Calculated properties

1. Cr(110)/w-GaN(0001)/Cr(110) capacitor in short circuit, 8 cation planes thick, bcc Cr strained to fit the film, single domain, at the interface that the polarization points toward: r2SCAN+rVV10 (remark: not checked against measurements; an interface reacted; the film reconstructed here) areal density of Ga(film)–Cr(electrode) contacts 29.7 per nm², shortest Ga(film)–Cr(electrode) distance 2.54 Å, interatomic distance averaged over Ga(film)···Cr(electrode) contacts 2.79 Å